Simulation summary

When In3N7Sc4 (R3m, rhombohedral) (uniaxially strained by -3% along [0001]) is calculated with PBEsol, the low-frequency dielectric constant is 41.1.